Calculations on O3 adsorbed on Co(0001), with a full layer of H in fcc hollows (coverage 1.19 per nm², intact) with r2SCAN+rVV10 (remark: at best metastable, as a reacted form is lower in r2SCAN+rVV10) yield a shortest bond from adsorbate O to surface Co of 2.01 Å and a largest change in O–O bond distance upon adsorption of 0.177 Å.